Calculated properties

r2SCAN predicts that orthorhombic Y3SnS6 (space group Cmc2_1) has a DOS at the Fermi level (SOC included) of 0.12 per eV per atom.
r2SCAN predicts that MgNiGa2 (space group Cmcm) has a real part of the relative permittivity at 633 nm of 0.48 and an ε_2 at 633 nm of 16.
r2SCAN gives rhombohedral Cs2RbPu3F12 (space group R-3m) an absolute local spin moment on Pu including SOC of 4.16 Bohr magnetons and a total spin magnetic moment with spin-orbit coupling of 14.58 μB per formula unit.
r²SCAN+rVV10 predicts that monoclinic Sr3AsN (space group P2_1/m) has an electron effective mass at 10° from the c axis of 0.25 m_e, an electron effective mass at 10° from the normal to the bc plane of 0.26 m_e and an effective electron mass in the b direction of 0.32 m_e.